HSE06+D3(BJ) run on Sb8SeS5Te6 (space group Pm) finished: calculated band gap = 0.41 eV
WC run on NbRu3 (space group I4/mmm), on the lattice of NbAl3 finished: calculated band gap = 0.00 eV; vs observed: unstrained NbRu3 (phase not stated): band gap = 0 eV (a metal, no gap)
hybrid DFT (HSE06) run on Ba4GaTaO8 (space group Cmmm) finished: calculated band gap = 4.86 eV
hybrid DFT (HSE06) run on V4O9 (space group Pnma) (remark: doubtful: the cell isn't fully relaxed) finished: calculated band gap = 0.00 eV